DFT results

| Compound | Case | Theory | Remark | Length of the shortest adsorbate-to-surface Cl-Ga bond [Å] | Length of the shortest adsorbate-to-surface Al-N bond [Å] | Largest Al-Cl bond length change upon adsorption [Å] | Largest Al-C bond length change upon adsorption [Å] | Largest C-H bond length change upon adsorption [Å] |
|---|---|---|---|---|---|---|---|---|
| AlMe2Cl adsorbed on bare GaN(10-10) | coverage 1.01 per nm², intact | r2SCAN+rVV10 | at best metastable, as a reacted form is lower in r2SCAN+rVV10 | 2.31 | 1.91 | 0.293 | 0.023 | 0.011 |